First-principles data

formula; functional; formation energy referenced to the atom in crystalline Si [eV]; energy difference for the hop (final minus initial) [eV]
Si atom jump along Si(0)–Si(2+)–O (entry 46, d(Si–Si) = 2.34 Å, θ(Si–O–Si) = 150°) in Si(001)/SiO2 interface model B at a strain of +7.0%; HSE06 (CP2K, on relaxed structures, mesh: 4); 3.18; 0.073